{"compound": "amorphous W₂N with one added Zn atom", "system": "relaxed from the largest voids, mean over sites", "method": "PBEsol on r²SCAN geometries", "remark": "the same calculation in r2SCAN missed its lab check; a learned potential made the glass; single hops understate the barrier to diffusion", "lowest single-hop migration barrier [eV]": 1.50, "solution energy at the easiest hop's saddle against bulk Zn [eV]": 1.94}
{"compound": "N substituting for one Nb atom at a depth of 0.7 Å in Si-terminated NbSi₂(101̄2)", "system": "N relaxes off the site", "method": "BEEF-vdW on rescaled rev-vdW-DF2 geometries", "remark": "the same calculation in rev-vdW-DF2 missed its lab check on pure metals; metastable, as a structure with a displaced host atom lies lower", "E_subst for N replacing Nb, with μ(N) = E(NH₃, gas) − (3/2)E(H₂, gas) and μ(Nb) = E(solid Nb) per atom [eV]": 3.21, "E_seg (vs. equivalent site 4.1 Å deep, negative when this site is preferred) [eV]": -2.07}
{"compound": "bare Rh(111) slab", "system": "surface Rh atom (bonded to 9 Rh, and to N of the adsorbate; 0.1 Å above the adsorbate-free surface's top heavy atom) beside reacted SiH(NMe2)3 (split into C6H18N3Si (on Rh) and H (on Rh)), coverage 1.01 per nm²", "method": "r²SCAN+rVV10", "remark": "other products may be lower", "shortest Rh–Rh bond [angstrom]": 2.65, "maximum bond distance r_max(Rh–Rh) [angstrom]": 2.78, "r(Rh_surf–N_ads) [angstrom]": 2.18}
{"compound": "tetragonal P42/nmc ZrO₂ with Be substituting 3.12% of the cation sites and charge-compensating vacancies on 1.56% of the O sites", "system": "clamped to the polar phase's (001) plane at +2% biaxial strain, in its own lowest orientation, one quasi-random Zr31BeO63 cell", "method": "DFT-LDA", "remark": "not checked against measurements; the tetragonal cell is distorted, and is tetragonal only on average", "direction-averaged optical permittivity": 5.27}
{"compound": "diamond cubic Si", "space_group": "Fd3̄m", "system": "Sn_Si-Cᵢ complex, in its lowest form at each charge", "method": "hybrid DFT (HSE06)", "(0/-) acceptor level above the valence band [eV]": 1.05, "pressure derivative of the (0/-1) level position above the valence-band maximum [meV/GPa]": -8, "shift per unit pressure of the (0/-1) trap depth measured from the conduction band edge, E_C − E_T [meV/GPa]": -10}
{"compound": "amorphous In-Ga-Zn oxide (In:Ga:Zn = 2:1:3)", "system": "O atom (bonded to 2 In and 2 Zn at 1.91 to 2.27 Å), defect-free, quenched sample 1", "method": "DFT (r2SCAN)", "remark": "such values missed their lab check; a learned potential made the glass", "¹⁷O C_Q [MHz]": -2.50, "asymmetry parameter η of the electric field gradient tensor": 0.82}
{"compound": "amorphous SiO2 with 4.1 OH per nm²", "system": "reaction O-H* + HfCpCl3 → O-Hf(C5H5)Cl2* + HCl (HfCpCl3 = trichloro(cyclopentadienyl)hafnium) at a full inhibitor layer of bis(dimethylamino)dimethylsilane (bound by SiMe2(NMe2)2 + H* → SiC4H12N* + C2H7N; 2.1 per nm²), less one molecule per cell,, 1.45 nm² cell, gas at 10 Pa", "method": "transition-state theory on rev-vdW-DF2//r²SCAN+rVV10", "remark": "not checked against measurements; one patch of a glass that a learned potential made; the reference layer relaxed to a lower form; the slab has a lower form; with estimated vibrations", "Arrhenius activation energy referenced to the adsorbed state at 250 °C [eV]": 0.66, "log10 of the first-order rate constant for reaction of the adsorbed species, in s⁻¹, at 250 °C": 6.2, "log10 of the backward rate constant (s⁻¹) at 250 °C": 8.4, "E_A (Arrhenius) for volatile product desorption at 250 °C [eV]": 0.21, "log10 k_des (k_des in s⁻¹) for the gaseous product at 250 °C": 12.4, "log10 of the reaction probability per surface collision at 250 °C": -6.2}
{"compound": "F on O's site in amorphous In-Ga-Zn oxide (In:Ga:Zn = 1:3:2)", "system": "at an O site originally bonded to Ga at 1.87 Å, Ga at 1.87 Å, Ga at 1.88 Å, Fermi level at the conduction band minimum, against ½F2 and ½O2", "method": "DFT (r2SCAN)", "remark": "a learned potential made the glass; not checked against measurements; one site in one model", "formation energy in charge state +1 [eV]": 0.23}
{"compound": "gaseous IrF(CO)", "system": "name: carbonylfluoroiridium", "method": "ωB97X-D3(BJ)", "Hirshfeld charge of the iridium atom [e]": 0.39, "Hirshfeld charge of the fluorine atom [e]": -0.35, "net Hirshfeld charge on coordinated CO [e]": -0.05, "Hirshfeld spin on Ir": 1.98, "Hirshfeld spin on F": 0.02, "unpaired spin population on the carbon monoxide ligand from Hirshfeld analysis": 0.00}
{"compound": "MoSi₂", "space_group": "I4/mmm", "system": "vacancy-mediated Ru diffusion, on Mo's site, paired with a vacancy of Mo", "method": "optB86b-vdW on r²SCAN geometries", "remark": "not checked against measurements; an upper bound; activation energies built on it missed their lab check", "E_m in the (001) plane [eV]": 5.89, "upper bound on the barrier to 3D long-range migration, E_m [eV]": 7.75, "E_saddle,max (solute hops) − E_min (solute–vacancy pair) [eV]": 4.78}
{"compound": "gas-phase ion-pair formation e⁻ + Ru(CO)3(py) → Ru(CO)2(py)⁻ + CO⁺ + e⁻", "system": "py: pyridine", "method": "B2GP-PLYP-D3(BJ)//ωB97X-D3(BJ)", "remark": "not checked against measurements", "thermochemical reaction threshold ΔE(0 K) [eV]": 14.68}
{"compound": "HCO* → CH* + O* on Ru(0001)", "method": "rev-vdW-DF2", "remark": "not checked against measurements", "reaction energy with each species adsorbed separately [eV]": -1.34}